Computed values

Rb2AgCrCl6 (space group R-3) / DFT-r2SCAN / a-axis length 7.146 Å / length of lattice vector c 17.44 Å
La2TeH4 (space group R-3m), substitutional P impurity at the Te site, dopant: P, 25% / mBJ / theoretical largest energy gap near the Fermi level 1.507 eV / theoretical E_LUMO − E_HOMO 0.000 eV
Pt4Ag5 (space group I4/mmm) / DFT-HSE06 / theoretical energy gap 0.00 eV
CdGeO3 (cadmium metagermanate) (space group C2/c), (001) face, 7.9 Å slab / mBEEF / E_vac − E_CBM 5.41 eV
Ru2PdNiSiGe3 (space group Cm) / DFT-PBEsol / E_f -0.42 eV/atom
Mg4LaZn8 (space group C2/m), substitutional Mn impurity at the Mg site, site fraction 1/8 / DFT-HSE06 / substitutional energy 0.23 eV
CrAl3, (0001) film, about 9 Å thick, with Ga for the outermost Al / DFT-PBEsol / theoretical energy gap 0.00 eV
Zn2Si2As3Sb (space group C2), substitutional Ge impurity at the Sb site, site fraction 1/4 / mBJ (remark: doubtful: the moment doesn't fit the electron count, so bands are partly filled on this k-mesh) / total spin magnetic moment of the cell 0.811 μB / max. atomic spin moment m_s 0.191 μB
OsTlOCl4, N substituting for O in a sheet, 1 in 4 / HSE12s+SOC / work function 7.11 eV
Mo4Co3 (space group P6/mmm) / DFT-HSE06 / average volume per atom 12.9 Å³/atom
In3AlN3P (space group P3m1), neutral P-site vacancy, vs. pure elements, 32 atoms/cell / DFT-PBEsol / formation enthalpy -0.40 eV
Ag (silver) (space group Fm-3m), substitutional Pb, site fraction 1/27 / DFT (LDA) (remark: doubtful) / electronic DOS in a window of about ±0.4 eV centered on the Fermi energy 0.286 states/eV per atom